[GW (G0W0@PBE)] zinc-blende gallium monoarsenide: calculated lowest direct band-gap energy E_dir = 1.219 eV; vs measured: band gap 1.42 eV (cubic, direct)